Relaxed structures from a DFT study of these cases:
- C on O's site with added H near the interface of amorphous SiO2 on amorphous InGaZnO4
- C on O's site near the interface of amorphous SiO2 on amorphous InGaZnO4

They can include metastable forms and reference structures, such as a clean host or a free molecule. Learned potentials proposed many of the starting structures, and made any amorphous part.

A periodic cell (CGa20In20O149Si35Zn20, charge -2), relaxed in r2SCAN:
245
Lattice="11 0 0 0 11 0 0 0 26.3236" pbc="T T T"
O 4.012 7.11 0.209
Si 9.348 10.081 0.155
O 7.722 10.185 0.255
O 4.488 10.329 0.299
O 6.627 1.804 0.362
Zn 0.452 5.636 0.471
O 1.331 7.399 0.468
O 9.965 0.531 0.593
Zn 8.655 1.99 0.609
O 1.861 2.358 0.594
O 4.523 3.601 0.553
Ga 6.146 0.065 0.717
O 1.792 10.244 0.69
In 5.322 5.716 0.954
O 9.622 5.787 1.065
O 9.992 8.958 1.136
In 0.84 0.807 1.65
Zn 2.727 3.705 1.813
Ga 0.86 8.621 1.891
In 8.789 7.425 2.029
O 8.884 3.175 2.116
O 0.963 4.662 2.15
C 6.983 6.042 2.465
Zn 4.419 9.428 2.519
O 6.019 10.697 2.49
O 3.983 5.33 2.604
Ga 10.511 3.65 2.817
O 2.574 8.49 2.812
O 10.856 7.428 3.106
O 0.541 10.218 3.125
O 3.417 0.01 3.239
O 0.324 2.035 3.228
O 5.848 2.71 3.171
Zn 7.715 2.601 3.534
O 6.848 5.42 3.525
O 3.164 2.951 3.612
Zn 3.583 6.98 3.636
Ga 4.726 4.05 3.704
O 8.229 8.723 3.675
Zn 7.426 10.401 3.82
Zn 0.769 5.853 3.853
In 5.011 1.016 4.034
O 5.07 8.198 4.123
Ga 2.156 9.997 4.074
O 8.512 0.942 4.268
O 10.27 4.539 4.473
In 10.591 0.677 4.703
In 9.929 8.229 4.848
O 2.341 6.192 4.932
Zn 6.793 7.743 4.865
Ga 2.538 2.253 5.185
O 6.155 10.794 5.325
O 1.697 0.63 5.355
O 4.77 4.694 5.435
O 7.251 3.202 5.535
In 8.344 4.96 5.506
O 8.385 6.961 5.601
O 2.602 9.089 5.631
O 10.591 9.893 5.817
O 4.253 1.901 5.887
Zn 4.876 9.292 5.92
O 0.121 7.029 6.161
O 10.097 1.935 6.339
O 1.861 3.606 6.328
Zn 10.868 3.721 6.319
Ga 3.139 5.046 6.287
In 7.911 1.276 6.382
Ga 1.867 7.582 6.451
Ga 5.622 3.561 6.709
O 6.159 8.011 6.921
In 1.957 10.526 7.23
O 9.484 4.853 7.334
O 3.008 6.472 7.413
Ga 4.508 0.983 7.64
O 6.131 1.876 7.592
O 6.648 4.946 7.617
O 4.197 10.164 7.564
O 8.166 10.565 7.55
Ga 10.118 6.634 7.676
Zn 10.027 9.857 7.686
O 4.026 3.963 7.894
Ga 7.472 8.885 7.864
O 2.748 1.304 8.165
O 9.171 8.119 8.218
O 1.55 8.636 8.164
Zn 5.69 6.627 8.331
Zn 10.368 1.694 8.359
Ga 2.405 3.071 8.439
O 0.321 0.029 8.49
O 8.49 2.259 8.466
Ga 7.967 4.061 8.637
O 0.569 3.248 8.795
O 0.407 6.149 8.92
Ga 6.833 1.487 9.398
In 2.335 6.995 9.397
O 4.394 7.627 9.489
O 6.835 9.09 9.596
O 5.053 0.739 9.663
In 4.759 9.629 9.696
Zn 4.847 4.14 9.826
Ga 10.807 4.627 9.752
O 6.629 3.324 9.934
O 8.971 4.883 9.979
Zn 0.973 9.662 9.981
O 3.157 3.052 10.242
O 6.328 6.113 10.441
O 3.513 5.577 10.609
O 2.881 10.131 10.747
In 8.389 9.661 10.836
O 7.694 0.727 10.859
O 10.359 10.324 10.875
In 3.196 1.142 10.977
O 1.435 8.013 11.112
Ga 7.958 5.855 11.25
Ga 4.823 6.744 11.313
O 0.58 4.942 11.4
O 9.819 2.522 11.45
Zn 2.418 4.268 11.555
O 9.038 7.278 11.668
Ga 10.638 0.897 11.818
In 7.777 2.691 11.793
O 1.329 1.609 11.996
O 4.8 8.494 12.061
O 5.763 2.498 12.382
In 0.184 6.891 12.351
O 7.643 4.646 12.618
Zn 10.612 3.816 12.677
In 2.74 8.926 12.719
O 7.618 9.483 12.78
O 3.661 1.093 13.079
O 4.618 5.721 13.107
O 9.993 0.063 13.417
O 2.225 6.858 13.426
O 2.518 4.158 13.497
Zn 8.57 7.918 13.511
Ga 5.824 9.186 13.514
Zn 7.972 0.228 13.612
Si 5.165 1.521 13.564
O 5.992 0.122 13.698
O 10.256 5.489 13.676
O 10.456 8.384 13.698
O 1.431 10.152 13.792
In 5.99 4.215 13.908
Si 3.166 5.623 13.916
In 1.962 2.02 14.009
O 8.274 2.096 14.035
Si 10.887 9.88 14.141
O 10.919 2.671 14.205
O 6.762 7.758 14.404
O 4.179 9.174 14.541
O 5.154 2.515 14.814
Si 9.515 2.517 15.014
Si 9.81 5.43 15.223
O 6.408 5.305 15.546
O 3.473 5.652 15.513
O 8.728 6.622 15.502
O 9.154 3.998 15.594
Si 7.079 6.726 15.634
O 10.4 9.991 15.7
O 2.167 2.014 16.001
O 0.124 5.663 16.128
Si 4.149 9.664 16.094
O 9.762 1.5 16.249
O 5.463 10.57 16.339
O 2.839 10.512 16.474
O 7.962 10.711 16.608
Si 9.566 10.954 16.684
Si 3.659 5.106 17.025
O 6.698 7.415 17.047
Si 2.574 0.98 17.133
O 4.463 3.727 17.06
O 4.26 8.447 17.146
Si 6.573 0.163 17.328
O 6.397 1.772 17.465
Si 0.646 5.487 17.63
O 2.165 4.937 17.655
Si 5.318 7.482 17.892
O 3.88 1.406 18.015
Si 5.037 2.533 17.956
O 4.528 6.084 17.991
O 1.416 0.825 18.244
O 10.073 10.642 18.183
O 0.611 6.971 18.294
O 10.655 4.504 18.458
O 6.478 10.53 18.82
Si 0.051 0.614 19.031
O 10.207 1.978 19.149
O 5.8 8.031 19.347
O 5.376 3.152 19.425
Si 10.392 3.473 19.675
O 2.649 7.978 19.692
Si 1.154 7.35 19.754
Si 5.902 9.544 19.958
O 3.142 4.168 20.39
O 4.366 9.874 20.375
O 0.379 0.03 20.493
O 9.054 3.833 20.514
O 0.193 8.424 20.483
O 1.205 6.006 20.636
O 0.676 3.461 20.656
Si 4.703 3.89 20.68
Si 3.38 8.729 20.938
O 5.375 5.336 21.01
Si 1.751 4.565 21.088
O 6.749 9.644 21.316
Si 0.669 9.709 21.362
O 4.111 7.596 21.847
O 2.226 9.505 21.761
O 4.822 2.946 21.987
Si 8.739 3.943 22.094
Si 5.068 6.347 22.243
O 8.654 5.523 22.413
O 7.371 3.198 22.528
O 6.118 0.822 22.681
O 1.901 4.635 22.681
O 10.896 9.815 22.75
O 6.472 6.923 22.76
O 8.89 8.135 22.808
Si 6.831 10.369 22.793
Si 6.01 2.398 22.939
O 9.991 3.343 22.921
O 8.425 10.706 22.98
Si 8.042 6.807 23.157
O 4.333 5.46 23.415
Si 9.459 9.544 23.394
Si 2.863 4.954 23.926
O 6.289 9.498 24.01
O 5.592 2.675 24.475
Si 10.467 3.248 24.469
O 0.653 2.15 24.578
O 2.87 3.549 24.756
O 2.28 6.217 24.759
O 8.114 6.649 24.754
O 9.693 9.567 24.985
O 2.843 0.755 25.077
O 10.855 4.69 25.117
O 2.81 8.926 25.099
Si 2.11 2.21 25.309
O 9.091 2.9 25.293
In 6.516 8.194 25.667
In 8.696 4.976 25.805
Si 2.639 7.44 25.792
Si 3.001 10.34 25.916
Si 5.803 3.091 26.03
O 6.738 4.423 26.093

A periodic cell (CGa20In20O149Si35Zn20, charge +2), relaxed in r2SCAN:
245
Lattice="11 0 0 0 11 0 0 0 26.3236" pbc="T T T"
O 4.776 10.408 0.123
Si 9.637 10.239 0.161
O 6.943 1.764 0.365
O 4.629 3.087 0.449
In 4.707 5.17 0.48
O 1.533 7.462 0.473
O 8.015 10.259 0.478
O 10.244 0.697 0.552
Zn 8.909 2.118 0.64
Zn 0.126 6.019 0.655
Ga 6.367 0.091 0.802
O 1.984 2.59 0.787
O 2.084 10.418 0.769
O 9.2 6.287 0.961
O 10.211 9.085 1.149
In 8.183 8.058 1.371
In 1.052 0.909 1.709
Ga 0.982 8.671 1.92
O 8.806 3.26 2.198
Zn 2.261 3.885 2.183
O 0.602 4.831 2.225
C 6.585 5.755 2.186
O 3.92 5.22 2.461
O 6.086 10.659 2.543
Zn 4.518 9.449 2.66
O 2.749 8.541 2.784
Ga 10.379 3.65 2.998
O 0.164 7.469 3.132
O 0.678 10.288 3.127
O 5.77 2.677 3.203
O 7.09 5.448 3.154
O 0.296 2.07 3.261
O 3.509 0.056 3.375
O 8.114 8.567 3.408
Zn 7.656 2.567 3.549
Zn 3.546 6.96 3.627
Ga 4.561 3.932 3.702
O 2.95 3.028 3.77
Zn 7.528 10.298 3.882
Zn 0.666 5.857 4.08
Ga 2.226 10.011 4.124
In 5.147 0.944 4.168
O 5.063 8.115 4.213
O 8.485 0.923 4.266
In 9.858 8.112 4.578
In 10.595 0.642 4.679
O 10.225 4.483 4.662
O 2.402 6.088 4.915
Zn 6.752 7.649 4.876
Ga 2.544 2.17 5.336
O 1.671 0.565 5.444
O 4.827 4.664 5.38
O 8.348 6.851 5.386
O 6.253 10.659 5.387
O 7.26 3.148 5.515
O 2.616 9.047 5.641
O 10.228 9.825 5.617
In 8.313 4.895 5.746
O 4.299 1.872 5.916
O 0.114 7.014 6.048
Zn 4.917 9.205 6.028
Ga 3.214 5.021 6.317
In 7.975 1.238 6.424
O 10.114 1.858 6.361
O 1.9 3.578 6.435
Ga 1.863 7.54 6.428
Zn 10.892 3.644 6.472
Ga 5.638 3.509 6.712
O 6.252 7.972 6.996
In 2.048 10.459 7.312
O 9.564 4.861 7.41
O 3.026 6.466 7.396
Zn 10.062 9.802 7.55
O 6.172 1.835 7.593
O 6.743 4.902 7.557
Ga 10.216 6.645 7.649
O 4.223 10.129 7.604
Ga 4.552 0.943 7.74
O 8.194 10.593 7.675
O 4.085 3.952 7.874
Ga 7.519 8.909 7.955
O 2.768 1.3 8.143
O 9.208 8.088 8.12
O 1.484 8.57 8.093
Zn 10.364 1.612 8.435
Ga 2.403 3.068 8.422
Zn 5.774 6.661 8.444
O 0.323 10.949 8.437
O 8.52 2.269 8.483
Ga 7.95 4.038 8.739
O 0.547 3.215 8.786
O 0.482 6.097 8.864
Ga 6.867 1.468 9.415
In 2.344 7.017 9.387
O 4.383 7.655 9.491
O 5.067 0.717 9.669
Ga 10.789 4.624 9.734
O 6.885 9.058 9.685
O 6.61 3.307 9.927
Zn 4.837 4.11 9.882
In 4.809 9.617 9.865
O 8.966 4.954 9.978
Zn 0.902 9.68 10.028
O 3.131 3.054 10.206
O 6.3 6.104 10.404
O 3.503 5.568 10.564
O 2.843 10.152 10.709
O 10.308 10.413 10.849
O 7.667 0.717 10.877
In 3.109 1.157 10.986
In 8.374 9.68 11.013
O 1.398 8.035 11.071
Ga 7.934 5.877 11.273
Ga 4.792 6.73 11.334
O 9.754 2.569 11.424
O 0.55 4.979 11.37
Zn 2.377 4.283 11.527
O 8.964 7.344 11.676
Ga 10.568 0.955 11.867
In 7.729 2.635 11.893
O 1.266 1.671 11.963
O 4.786 8.533 12.011
O 5.682 2.512 12.332
In 0.163 6.928 12.357
O 7.582 4.648 12.593
Zn 10.562 3.869 12.653
In 2.707 8.956 12.742
O 7.612 9.505 12.937
O 3.587 1.1 13.043
O 4.581 5.738 13.057
O 9.912 0.085 13.417
O 2.475 4.18 13.45
O 2.204 6.883 13.372
Si 5.091 1.533 13.522
Ga 5.773 9.196 13.544
O 10.219 5.54 13.649
Zn 8.541 7.895 13.598
O 5.92 0.14 13.652
O 10.44 8.424 13.678
O 1.377 10.222 13.709
Zn 7.893 0.2 13.943
In 5.938 4.221 13.919
Si 3.128 5.637 13.886
In 1.908 2.053 14.007
O 8.209 2.122 14.051
O 10.853 2.696 14.15
Si 10.852 9.925 14.127
O 6.609 7.685 14.337
O 4.081 9.195 14.488
O 5.072 2.527 14.768
Si 9.47 2.578 15.004
Si 9.763 5.491 15.204
O 8.648 6.684 15.407
O 3.454 5.64 15.466
O 9.105 4.06 15.554
O 6.386 5.268 15.558
Si 6.985 6.721 15.603
O 10.414 10.054 15.695
O 2.097 2.038 15.983
O 0.048 5.736 16.131
Si 4.047 9.665 16.065
O 9.732 1.569 16.232
O 5.41 10.514 16.264
O 2.756 10.533 16.448
O 7.916 10.772 16.363
Si 9.524 0.017 16.635
O 4.416 3.708 17.029
Si 3.606 5.08 16.989
O 6.611 7.437 16.994
Si 2.475 0.998 17.128
O 4.158 8.423 17.076
Si 6.537 0.139 17.214
O 6.321 1.733 17.364
O 2.104 4.902 17.586
Si 0.606 5.503 17.62
Si 5.226 7.479 17.842
Si 4.983 2.499 17.91
O 4.456 6.074 17.95
O 3.797 1.399 17.997
O 1.27 0.874 18.197
O 9.895 10.748 18.17
O 0.631 6.969 18.307
O 10.612 4.535 18.462
O 6.557 10.468 18.689
Si 10.918 0.682 19.028
O 10.098 2.056 19.256
O 5.717 8.034 19.288
O 5.404 3.091 19.37
O 2.655 8.12 19.595
Si 10.366 3.562 19.726
Si 1.23 7.359 19.738
Si 5.93 9.546 19.86
O 4.426 9.982 20.307
O 0.254 0.007 20.445
O 3.15 3.938 20.388
O 0.227 8.36 20.518
Si 4.737 3.845 20.616
O 1.457 6.019 20.611
O 0.669 3.511 20.674
O 9.138 4.088 20.664
O 5.24 5.376 20.833
Si 3.383 8.87 20.84
Si 1.827 4.526 21.07
O 6.811 9.591 21.21
Si 0.648 9.716 21.31
O 4.085 7.708 21.749
O 2.229 9.64 21.671
O 5.03 3.025 21.98
Si 5.051 6.446 22.024
Si 8.85 3.944 22.242
O 6.529 6.995 22.337
O 7.616 2.943 22.506
O 6.094 0.722 22.557
O 2.011 4.591 22.686
O 10.877 9.79 22.708
Si 6.791 10.27 22.698
Si 6.172 2.293 22.84
O 8.521 5.385 22.947
O 10.182 3.479 23.035
O 8.949 8.018 23.041
O 8.354 10.577 23.057
Si 7.859 6.845 23.2
O 4.419 5.63 23.328
Si 9.491 9.507 23.43
Si 2.932 5.19 23.838
O 6.13 9.381 23.868
O 5.834 2.52 24.412
O 2.299 6.534 24.504
Si 10.596 3.559 24.597
O 0.87 2.577 24.79
O 7.445 6.768 24.779
O 3.026 4.01 25.013
O 9.839 9.678 25.002
O 2.969 9.13 25.126
O 3.003 1.056 25.221
O 10.77 5.066 25.227
O 9.2 3.149 25.39
Si 2.331 2.546 25.509
Si 2.707 7.602 25.65
In 6.134 8.323 25.614
In 8.545 5.196 25.673
Si 3.206 10.566 25.926
Si 6.007 2.892 25.953
O 6.634 4.411 26.119
O 4.221 7.087 26.188

A periodic cell (CGa20In20O149Si35Zn20, charge +2), relaxed in r2SCAN:
245
Lattice="11 0 0 0 11 0 0 0 26.3236" pbc="T T T"
Si 9.117 9.623 0.25
O 6.731 1.838 0.436
Zn 0.913 5.684 0.361
O 7.506 9.118 0.357
O 4.734 3.767 0.521
O 1.71 7.498 0.496
Zn 8.797 2.075 0.646
O 8.71 0.155 0.729
O 2.291 2.533 0.713
Ga 6.705 10.975 0.74
In 5.412 5.731 0.944
O 2.914 10.631 0.908
O 10.224 8.85 1.088
C 9.15 6.118 1.169
O 0.965 4.72 2.039
Ga 0.884 8.572 1.975
O 8.999 3.293 2.13
Zn 2.899 3.919 2.063
In 2.03 1.046 2.24
Zn 4.234 9.711 2.184
O 9.145 6.191 2.286
O 5.988 10.586 2.388
O 4.181 5.304 2.702
Ga 10.694 3.542 2.8
In 6.619 7.432 2.768
O 2.849 8.465 2.801
O 0.276 1.845 3.037
O 0.874 10.229 2.972
O 5.925 2.745 3.165
O 0.241 7.409 3.244
Zn 7.817 2.473 3.42
O 2.963 2.595 3.517
O 8.146 8.577 3.461
O 3.508 10.986 3.51
Ga 5.421 4.388 3.802
Zn 3.639 6.987 3.784
Zn 7.409 10.242 3.88
O 6.909 5.52 3.975
In 5.119 1.102 4.119
O 8.493 0.836 4.194
Zn 0.775 5.811 4.156
Ga 2.233 9.811 4.179
O 10.432 4.376 4.475
O 5.303 7.858 4.461
In 10.599 0.581 4.587
In 9.814 8.054 4.613
O 2.467 6.062 4.99
Ga 2.561 2.136 5.263
In 8.496 4.772 5.322
O 6.189 10.758 5.314
O 1.665 0.51 5.402
O 4.779 4.547 5.507
O 10.453 9.748 5.548
O 7.272 3.091 5.555
Zn 6.603 6.873 5.625
O 2.695 8.935 5.686
O 8.557 6.804 5.77
O 4.261 1.818 5.937
O 0.158 6.941 6.032
Zn 5.046 9.235 6.009
O 10.091 1.781 6.291
In 7.944 1.206 6.383
O 1.878 3.508 6.354
Ga 3.18 4.938 6.376
Zn 10.899 3.531 6.532
Ga 1.868 7.47 6.511
Ga 5.655 3.49 6.798
O 6.192 7.923 7.2
O 9.452 4.71 7.264
In 2.042 10.425 7.277
O 3.02 6.378 7.481
Ga 10.027 6.55 7.481
Zn 10.084 9.721 7.461
O 8.216 10.479 7.492
O 6.145 1.798 7.613
O 6.614 4.941 7.629
O 4.251 10.106 7.592
Ga 4.512 0.928 7.73
O 4.018 3.858 7.93
Ga 7.559 8.855 8.034
O 1.512 8.556 8.112
O 2.727 1.232 8.186
O 9.239 8.06 8.2
Zn 10.307 1.535 8.409
O 0.292 10.899 8.398
O 8.487 2.221 8.464
Ga 2.366 2.997 8.456
Ga 7.958 4.035 8.617
Zn 5.665 6.579 8.583
O 0.502 3.185 8.736
O 0.384 6.061 8.728
Ga 6.813 1.489 9.434
In 2.254 6.949 9.417
O 4.295 7.647 9.569
O 5.021 0.717 9.694
Ga 10.756 4.632 9.685
O 6.873 9.125 9.718
In 4.768 9.61 9.841
O 6.604 3.326 9.909
Zn 4.794 4.059 9.915
O 8.927 4.961 9.903
Zn 0.86 9.664 9.986
O 3.07 3.024 10.244
O 6.263 6.135 10.48
O 3.478 5.533 10.598
O 2.8 10.135 10.735
O 10.295 10.446 10.847
O 7.642 0.749 10.888
In 3.075 1.132 11.01
In 8.364 9.725 11.035
O 1.332 8.027 11.051
Ga 7.928 5.875 11.241
O 0.513 5 11.325
O 9.736 2.59 11.419
Ga 4.736 6.741 11.375
Zn 2.325 4.265 11.549
O 8.95 7.338 11.688
Ga 10.55 0.98 11.873
In 7.708 2.672 11.867
O 1.242 1.692 11.991
O 4.756 8.553 12.029
O 5.651 2.577 12.332
In 0.112 6.95 12.35
Zn 10.537 3.893 12.636
O 7.602 4.669 12.597
In 2.669 8.973 12.72
O 7.591 9.523 12.946
O 3.557 1.147 13.069
O 4.549 5.76 13.092
O 9.886 0.108 13.422
O 2.171 6.907 13.357
Si 5.069 1.579 13.515
O 2.429 4.208 13.477
Ga 5.74 9.234 13.529
O 5.903 0.185 13.587
Zn 8.504 7.91 13.592
O 10.237 5.552 13.665
O 10.405 8.447 13.694
O 1.349 10.236 13.714
Zn 7.87 0.237 13.923
In 5.936 4.254 13.91
Si 3.087 5.667 13.896
In 1.877 2.086 14.032
O 8.184 2.159 14.054
O 10.825 2.733 14.149
Si 10.825 9.947 14.133
O 6.565 7.735 14.365
O 4.039 9.236 14.471
O 5.062 2.562 14.773
Si 9.445 2.619 15.002
Si 9.747 5.524 15.205
O 8.62 6.709 15.381
O 3.391 5.703 15.482
O 9.086 4.099 15.565
O 6.349 5.303 15.56
Si 6.96 6.753 15.603
O 10.404 10.101 15.709
O 2.019 2.06 16.02
Si 4.026 9.734 16.029
O 5.364 10.639 16.149
O 9.72 1.626 16.246
O 0.007 5.796 16.162
O 7.899 10.841 16.307
O 2.722 10.563 16.458
Si 9.507 0.073 16.629
Si 3.567 5.157 17.001
O 6.629 7.448 17.018
Si 6.499 0.237 17.102
Si 2.439 1.02 17.148
O 4.371 3.781 17.053
O 4.211 8.526 17.071
O 6.302 1.827 17.296
O 2.073 4.974 17.622
Si 0.575 5.577 17.644
Si 5.235 7.545 17.838
Si 4.958 2.549 17.882
O 4.418 6.165 17.948
O 3.786 1.436 17.976
O 9.854 10.812 18.177
O 1.272 0.867 18.267
O 0.605 7.05 18.328
O 10.587 4.602 18.496
O 6.474 10.54 18.553
Si 10.897 0.693 19.068
O 10.121 2.095 19.318
O 5.716 8.117 19.288
O 5.398 3.084 19.364
O 2.661 8.242 19.583
Si 10.367 3.616 19.748
Si 1.269 7.421 19.735
Si 5.924 9.661 19.774
O 4.449 10.069 20.334
O 3.132 3.82 20.447
O 1.608 6.051 20.513
O 0.19 10.982 20.49
Si 4.729 3.831 20.607
O 0.273 8.343 20.62
O 0.645 3.612 20.723
O 9.133 4.139 20.706
O 5.131 5.402 20.743
Si 3.406 8.948 20.842
O 6.925 9.874 21.015
Si 1.863 4.573 21.067
Si 0.66 9.729 21.383
O 4.125 7.765 21.725
O 2.256 9.701 21.702
Si 5.049 6.461 21.948
O 5.103 3.097 22.001
O 6.591 6.873 22.207
Si 8.91 3.957 22.279
Si 6.884 10.405 22.547
O 7.66 3.02 22.618
O 6.152 0.834 22.744
O 2.019 4.761 22.673
O 10.931 9.778 22.821
O 8.953 8.043 22.872
Si 6.191 2.422 22.965
O 10.247 3.461 23.047
O 8.441 10.647 22.963
O 8.619 5.408 23.076
Si 7.868 6.902 23.142
O 4.472 5.679 23.291
Si 9.475 9.502 23.416
O 6.214 9.281 23.469
Si 3.037 5.144 23.843
O 5.838 2.818 24.501
Si 10.675 3.389 24.602
O 2.441 6.415 24.713
O 7.481 6.872 24.745
O 0.906 2.395 24.826
O 3.068 3.826 24.805
O 3.188 1.039 25.019
O 9.555 9.504 25.022
O 2.988 9.204 25.071
O 10.857 4.942 25.231
In 8.66 5.14 25.335
In 6.085 8.473 25.278
Si 2.43 2.448 25.422
O 9.292 3.014 25.381
Si 2.875 7.678 25.661
Si 3.551 10.62 25.75
O 5.18 10.38 25.956
Si 6.017 3.14 26.077
O 4.447 7.348 26.109
O 6.994 4.475 26.28

A periodic cell (CGa20In20O149Si35Zn20, charge +2), relaxed in r2SCAN:
245
Lattice="11 0 0 0 11 0 0 0 26.3236" pbc="T T T"
O 4.741 10.301 0.042
Si 9.611 10.213 0.152
O 6.71 1.888 0.429
Zn 0.803 5.597 0.4
O 7.994 10.501 0.438
O 4.583 3.544 0.544
O 1.655 7.347 0.543
O 10.32 0.602 0.599
O 2.104 2.292 0.632
Zn 8.806 1.91 0.663
O 2.046 10.176 0.678
Ga 6.241 0.165 0.766
In 5.367 5.508 0.987
O 10.034 8.942 1.092
In 7.953 8.298 1.462
O 8.437 5.879 1.568
In 1.171 0.736 1.725
Zn 2.752 3.672 1.852
Ga 0.985 8.541 1.927
O 0.914 4.603 2.05
O 8.96 3.107 2.173
C 7.296 5.601 2.155
O 6.037 10.611 2.487
O 4.041 5.297 2.604
Zn 4.491 9.396 2.686
O 2.743 8.464 2.833
Ga 10.597 3.514 2.87
O 0.102 7.309 3.034
O 0.645 10.124 3.078
O 3.397 0.044 3.232
O 5.821 2.661 3.215
O 0.445 1.936 3.266
O 7.232 5.301 3.364
Zn 7.701 2.573 3.534
O 8.118 8.622 3.478
O 3.093 2.989 3.672
Zn 3.62 6.931 3.717
Ga 4.688 3.982 3.769
Zn 0.819 5.767 3.929
Zn 7.436 10.323 3.958
In 5.022 0.963 4.097
Ga 2.198 9.961 4.123
O 5.113 8.115 4.211
O 8.479 0.912 4.287
O 10.398 4.43 4.495
In 9.919 8.083 4.544
In 10.578 0.617 4.689
O 2.408 6.082 4.95
Zn 6.772 7.583 4.925
Ga 2.5 2.176 5.218
O 6.119 10.699 5.339
O 1.672 0.532 5.39
In 8.482 4.912 5.391
O 7.314 3.222 5.53
O 4.833 4.676 5.453
O 8.423 6.912 5.483
O 2.645 9.027 5.643
O 10.367 9.775 5.591
O 4.209 1.808 5.879
O 0.119 7.006 6.04
Zn 4.897 9.213 6.023
O 10.132 1.874 6.339
Ga 3.194 4.994 6.35
In 7.984 1.327 6.432
O 1.89 3.551 6.37
Ga 1.854 7.526 6.442
Zn 10.91 3.652 6.495
Ga 5.705 3.614 6.763
O 6.233 7.988 6.972
O 9.491 4.852 7.273
In 2.041 10.47 7.291
O 3.014 6.454 7.416
Zn 10.073 9.775 7.511
O 8.213 10.575 7.517
O 6.146 1.894 7.555
O 6.67 4.988 7.648
Ga 10.146 6.629 7.592
O 4.218 10.151 7.605
Ga 4.525 0.981 7.666
O 4.048 3.931 7.877
Ga 7.518 8.921 7.905
O 9.197 8.095 8.137
O 1.496 8.588 8.094
O 2.747 1.285 8.177
Zn 10.351 1.611 8.426
Ga 2.393 3.052 8.423
Zn 5.76 6.673 8.446
O 0.303 10.952 8.408
O 8.506 2.289 8.455
O 0.532 3.24 8.742
Ga 7.973 4.092 8.657
O 0.447 6.104 8.807
Ga 6.822 1.527 9.411
In 2.328 7.019 9.387
O 4.377 7.675 9.488
O 5.056 0.758 9.636
O 6.878 9.128 9.627
Ga 10.801 4.647 9.728
In 4.791 9.649 9.805
O 6.623 3.356 9.911
Zn 4.834 4.136 9.862
O 8.977 4.981 9.926
Zn 0.905 9.69 10.005
O 3.119 3.075 10.209
O 6.315 6.168 10.431
O 3.517 5.588 10.565
O 2.844 10.166 10.706
O 7.675 0.758 10.84
O 10.313 10.435 10.833
In 3.126 1.172 10.967
In 8.373 9.713 10.955
O 1.396 8.048 11.062
Ga 7.954 5.9 11.247
Ga 4.797 6.765 11.337
O 9.782 2.593 11.409
O 0.562 5.002 11.358
Zn 2.393 4.309 11.531
O 8.995 7.354 11.665
Ga 10.584 0.971 11.855
In 7.752 2.679 11.852
O 1.282 1.675 11.958
O 4.779 8.561 12.018
O 5.71 2.534 12.323
In 0.165 6.951 12.358
O 7.616 4.675 12.58
Zn 10.584 3.887 12.654
In 2.714 8.981 12.739
O 7.608 9.526 12.873
O 3.612 1.128 13.029
O 4.586 5.765 13.067
O 9.928 0.101 13.407
O 2.21 6.909 13.372
Si 5.114 1.561 13.515
O 2.478 4.206 13.451
Ga 5.776 9.226 13.533
Zn 8.544 7.93 13.569
O 5.937 0.163 13.658
O 10.247 5.553 13.656
O 10.439 8.443 13.688
O 1.384 10.233 13.729
Zn 7.913 0.231 13.84
In 5.962 4.249 13.899
Si 3.132 5.663 13.891
In 1.923 2.068 13.99
O 8.225 2.138 14.023
O 10.866 2.707 14.15
Si 10.855 9.942 14.138
O 6.644 7.744 14.347
O 4.097 9.227 14.505
O 5.101 2.558 14.76
Si 9.476 2.586 14.993
Si 9.768 5.499 15.203
O 8.661 6.696 15.408
O 9.1 4.069 15.538
O 6.38 5.311 15.538
O 3.435 5.669 15.477
Si 7.002 6.754 15.6
O 10.397 10.077 15.701
O 2.148 2.072 15.96
Si 4.063 9.701 16.078
O 9.726 1.586 16.233
O 0.044 5.721 16.15
O 5.408 10.574 16.29
O 2.762 10.558 16.465
O 7.917 10.789 16.455
Si 9.524 0.038 16.662
O 4.421 3.738 17.031
Si 3.602 5.107 16.996
O 6.624 7.455 16.999
Si 2.494 1.036 17.115
O 4.18 8.464 17.101
Si 6.531 0.177 17.261
O 6.326 1.775 17.43
O 2.105 4.921 17.613
Si 0.603 5.517 17.64
Si 5.241 7.498 17.847
Si 4.975 2.541 17.936
O 3.799 1.432 18.013
O 4.46 6.098 17.955
O 1.277 0.956 18.17
O 9.941 10.776 18.192
O 0.633 7 18.294
O 10.611 4.574 18.517
O 6.506 10.501 18.738
Si 10.956 0.729 19.033
O 10.109 2.082 19.281
O 5.734 8.031 19.303
O 5.336 3.157 19.405
Si 1.175 7.401 19.743
O 2.665 8.04 19.667
Si 10.364 3.584 19.768
Si 5.913 9.54 19.888
O 0.199 8.479 20.447
O 4.409 9.926 20.375
O 0.367 0.095 20.455
O 3.152 4.224 20.459
O 0.675 3.539 20.715
Si 4.719 3.922 20.663
O 9.103 4.059 20.701
O 1.238 6.087 20.68
Si 3.391 8.795 20.908
O 5.414 5.37 20.965
Si 1.756 4.639 21.126
O 6.803 9.585 21.238
Si 0.675 9.771 21.304
O 2.232 9.573 21.728
O 4.109 7.642 21.829
O 4.883 3.01 21.997
Si 5.08 6.397 22.166
Si 8.766 3.961 22.27
O 6.093 0.775 22.536
O 7.448 3.091 22.599
O 1.898 4.708 22.743
O 6.478 6.981 22.715
O 10.884 9.856 22.692
Si 6.806 10.335 22.686
Si 6.037 2.334 22.891
O 8.588 5.433 22.961
O 8.944 8.088 22.98
O 8.372 10.656 23.015
O 10.063 3.391 23.067
Si 7.956 6.872 23.326
O 4.385 5.51 23.38
Si 9.491 9.57 23.395
Si 2.978 4.901 23.9
O 6.162 9.486 23.898
O 5.614 2.466 24.462
Si 10.469 3.355 24.619
O 3.015 3.482 24.703
O 0.699 2.336 24.78
O 2.871 0.72 25.013
O 2.438 6.05 24.958
O 7.797 6.865 24.967
O 3.006 8.861 25.047
O 9.803 9.705 24.974
Si 2.225 2.2 25.324
O 10.694 4.884 25.322
O 9.102 3.009 25.442
In 6.177 8.396 25.583
In 8.58 5.098 25.791
Si 2.889 7.402 25.771
Si 3.159 10.319 25.827
Si 5.833 3.04 25.947
O 6.649 4.452 25.855
O 4.441 7.129 26.292
